DFT results

When N substituting for O near the SiO2/GaN interfaces on both polar faces (6.0 Å into the amorphous SiO2 from interface 2, the N face, (000-1), of GaN against SiO2, at a site bonded to 2 Si) is calculated with HISS (remark: one site in one model; a metastable level in HSE06; the same calculation in HSE06 missed its lab check), the (+1/0) charge transition level above the VBM of GaN is 0.81 eV.

We ran TASK on an N vacancy with added O near the interface of Si3N4 on the polar faces of GaN (1.4 Å into the amorphous Si3N4 from interface 2, the N face, (000-1), of GaN against Si3N4) (remark: one site in one model; a metastable level in HSE06; the same calculation in HSE06 missed its lab check) and found that its (0/-1) charge transition level above the VBM of GaN is 0.91 eV.